The (011) surface plane of barium pyroselenite in P2₁/c (outermost layer a half-occupied layer of O, subsurface Se, O, O, Se, a half-occupied layer of O and O, from the bulk band edges) was studied in hybrid DFT (HSE06), where its ionization potential equals 7.5 eV.
Within DFT (r2SCAN), the (101̄) surface plane of Ba₃B₆O₁₁F₂ in P2₁ (outermost layer 3 O, subsurface O, from the bulk band edges) is found to have an ionization potential of 6.7 eV.
Within hybrid DFT (HSE06), the (101) surface plane of stannic fluoride in I4₁/amd (outermost layer F, subsurface F and 2 F, from the bulk band edges) is found to have an ionization potential of 12.2 eV.
The (101̄1) surface plane of Sr₆YRh(BO₃)₆ in R3̄ (outermost layer a half-occupied layer of YO₂, subsurface B, from the bulk band edges) was studied in DFT (r2SCAN), where its ionization potential equals 5.0 eV.